First-principles data

With r2SCAN+rVV10, we obtain for a C dangling bond (backed by three Si) near the interface of SiO2 on the polar faces of 4H-SiC (0.8 Å into the 4H-SiC from interface 2, the C face, (000-1), of 4H-SiC against SiO2, total charge 0, reaction: C-H + HCl → C-Cl + H2) (remark: one path at one site in one model; an end point may not be fully relaxed; the reactants have a lower arrangement; not checked against measurements) an energy of the reaction's starting structure, taking the isolated uncharged passivated site plus HCl in vacuum as zero of 0.14 eV.

With r2SCAN+rVV10, we obtain for an As DB (AsGaIn back-bonded) near Al2O3/In0.5Ga0.5As(001) with As termination (1.3 Å into the In0.5Ga0.5As from interface 1, the upper As-terminated (001) face of In0.5Ga0.5As against Al2O3, total charge 0, reaction: among the atoms of As-H + HCl, a step that breaks As-H and As-H and forms H-H) (remark: one path at one site in one model; not checked against measurements) an energy of the reaction's starting structure, taking the isolated uncharged passivated site plus HCl in vacuum as zero of -1.14 eV and a product-state energy referenced to the isolated neutral passivated defect and gaseous HCl of -0.38 eV.

Calculations on a Si dangling bond (two O neighbors and one Si neighbor) near the interface between SiO2 and Si0.75Ge0.25(110) pseudomorphically strained to Si (1.4 Å into the amorphous SiO2 from interface 1, total charge 0, reaction: Si-H + HCl → Si-Cl + H2) with RPBE (remark: one path at one site in one model; not checked against measurements) yield an energy of the reaction's starting structure, taking the isolated uncharged passivated site plus HCl in vacuum as zero of 1.12 eV, a ΔETS relative to a lone neutral passivated DB and HCl gas of 2.39 eV and a reaction energy ΔEr with non-interacting reactants and non-interacting products of 0.12 eV.